Computed values

According to HSE, tin-site bismuth in Pb5SnS5Se (P3m1) (1 in 4) has a calculated widest gap near the Fermi level of 0.553 eV and a calculated gap between filled and empty levels of 0.000 eV. According to HSE, a neutral Zr interstitial in Zr4CO (Pnc2) (24-atom cell) has a density of states within about 0.4 eV of the Fermi level of 0.449 states/eV per atom. At the HSE level, Cd3Hg2SeTe4 (R3m) shows a calculated widest gap near the Fermi level of 0.461 eV and a calculated gap between filled and empty levels of 0.461 eV. At the GGA-PBEsol level, CsRb2Cr3Se6 (Cm) shows a bulk modulus of 48 GPa. At the r²SCAN level, strontium-site barium (5-fold site) in Sr3Sn2O7 (Cmcm) (1 in 12) shows a lattice constant a of 20.59 Å, a lattice constant b of 5.807 Å, a lattice constant c of 5.740 Å, a mean distance from the doped site to its 5 nearest neighbours of 2.741 Å and a change in volume per atom of 0.719 %. At the r²SCAN level, a thin film exposing the (110) face of Ir2ZnAl (about 13 Å thick) (remark: doubtful) shows a density of states within about 0.2 eV of the Fermi level of 0.467 states/eV per atom. At the HSE level, the (100) surface plane of TiMo8 (I4/mmm) (9.4 Å film) (remark: doubtful: it includes the strain energy of another functional's geometry) shows a surface energy of 3.78 J/m². At the r²SCAN level, the (110) surface plane of Rb2AcOsO6 (Fm-3m) (6.1 Å film) shows a work function of 3.03 eV. When SnO (P4/nmm) is measured, the ionisation energy is 4.65 eV (film, p-type, measured in air, photoelectron spectroscopy in air). According to r²SCAN, a 2D sheet of α-SnO (3 layers) has an ionization potential of 4.39 eV. At the GGA-PBEsol level, the (100) surface plane of Y4SiAs2Se (I-4m2) (8.6 Å film) shows a surface energy of 0.79 J/m². According to HSE, aluminum-site silicon (3-fold site) in Ga2AlN2As (P3m1) (1 in 6) has a substitution energy of 3.16 eV. At the GGA-PBEsol level, Cs2CuMnI5Cl (Fmm2) shows a formation energy of -1.03 eV per atom. At the MS-PBEl level, the (100) surface plane of VPt2Pd6 (Fmmm) (3.8 Å film) (remark: doubtful: it includes the strain energy of another functional's geometry) shows a surface energy of 1.89 J/m². According to LDA, the (10-10) surface plane of La3Te2S (P-3m1) (11.2 Å film) has a work function of 3.38 eV. At the r²SCAN level, a neutral Ga vacancy in Zr3GaO (Cmcm) (30-atom cell) shows a density of states within about 0.4 eV of the Fermi level of 0.585 states/eV per atom. At the LDA level, the (010) surface plane of Au3GeSb (P-1) (18.7 Å film) shows a work function of 4.70 eV. At the r²SCAN level, a neutral C vacancy in TiCrC (R3m) (36-atom cell) shows a mean outward shift of the defect site's first shell of neighbours of -0.094 Å and a largest shift of a host atom of 0.209 Å. At the MS-B86bl level, a neutral germanium-on-aluminum antisite in Y3NiAl3Ge2 (P31m) (27-atom cell) shows a density of states within about 0.4 eV of the Fermi level of 0.422 states/eV per atom. According to DD-r²SCANH, a neutral barium vacancy (site 2 of 2) in Ba3Ti2SnO9 (P-3m1) (30-atom cell) (remark: doubtful: a hybrid seldom loses a moment, so this one has probably kept a false state from its start) has a calculated widest gap near the Fermi level of 3.285 eV, a calculated gap between filled and empty levels of 0.000 eV, a net spin moment of the cell of 0.000 μB and a largest spin moment on one atom of 0.010 μB. At the OFR2 level, a neutral In vacancy (site 3 of 7) in In7GaSe4S4 (P1) (32-atom cell, from the pure elements) (remark: doubtful: it includes the strain energy of another functional's geometry) shows a formation energy of 2.67 eV. According to GGA-PBEsol, the (100) surface plane of ThRuSi3 (I4mm) (8.4 Å film) has a work function of 4.10 eV. According to HISS, the (100) surface plane of Rh2PtIn (I4/mmm) (8.0 Å film) has a calculated band gap of 0.00 eV. At the LDA level, a 2D sheet of GaAlSeS (P3m1) (4 layers) shows a calculated smallest direct gap of 1.333 eV. At the r²SCAN level, tin-site lead in Ba5Ga5Sn (P-6m2) (1 in 4) (remark: doubtful) shows a density of states within about 0.4 eV of the Fermi level of 0.335 states/eV per atom. According to HSE, Mn4FeRu3Ni4Ga4 (P-43m) has a density of states within about 0.4 eV of the Fermi level of 0.204 states/eV per atom, a spin polarisation near the Fermi level of 44.83 % and a largest spin moment on one atom of 4.080 μB. At the r²SCAN level, a neutral In vacancy (site 3 of 4) in EuAg4In8 (C2/m) (26-atom cell) shows a density of states within about 0.4 eV of the Fermi level of 0.559 states/eV per atom, a spin polarisation near the Fermi level of 41.79 %, a net spin moment of the cell of 14.03 μB and a largest spin moment on one atom of 6.538 μB. At the HSE level, the (110) surface plane of Rh2ZnB (Cmcm) (13.9 Å film) shows a work function of 4.08 eV. According to HSE, In5AlAs2P4 (P1) has a formation energy of -0.39 eV per atom. According to GGA-PBEsol, a neutral antimony vacancy (next to 4 Al) in GaAl4As2Sb3 (P1) (40-atom cell) (remark: doubtful: the moment doesn't fit the electron count, so bands are partly filled on this k-mesh) has a calculated gap between filled and empty levels of 0.000 eV. According to r²SCAN, a neutral Se vacancy (next to 2 Ge and 1 Sn) in a sheet of Ge6SnSe8 (30-atom cell) has an electron affinity of 4.45 eV. According to HSE, a neutral gallium-on-yttrium antisite (next to 1 Ga, 12 Ni and 3 Y) in Y3Ni8Ga (Cm) (36-atom cell, from the pure elements) (remark: doubtful: it includes the strain energy of another functional's geometry) has a formation energy of 0.53 eV. At the LDA level, the (111) surface of Co3Ni (Pm-3m) (6.0 Å film) shows a largest spin moment on one atom of 1.666 μB.